First-principles data

compound; symmetry; theory; remark; ΔH_mix relative to Ge2N2O (Cmc21) and Si2N2O (Cmc21) [meV per atom]
SiGe3N4O2; P1; HSE03; doubtful: it includes the strain energy of another functional's geometry; 2.071